Ti$_{7}$F$_{27}$ (P1, No. 1); r²SCAN+U+rVV10; calculated smallest valence-to-conduction band separation at the same k-point 0.73 eV
ThCo3 (Cmcm); r2SCAN; volume 16 Å3/atom